Simulation summary

adsorbate-free Pt (111) facet, surface Pt atom (bonded to 9 Pt, and to Mo of the adsorbate; 0.1 Å above the adsorbate-free surface's top heavy atom; one of 2 alike) beside the adsorbed product of the step MoO2Cl* → MoO2* + Cl* (earlier: MoO2Cl2 dissociates at its bond to Cl), adsorbed at a surface density of 0.94 × 10¹⁴ per cm²; r²SCAN+rVV10 (remark: the program warned about the relaxation's electronic state; the product may have lower forms); shortest bond length Pt-Pt 2.68 Å; longest bond length Pt-Pt 2.95 Å; bond length Pt-Mo (to the adsorbate) 2.49 Å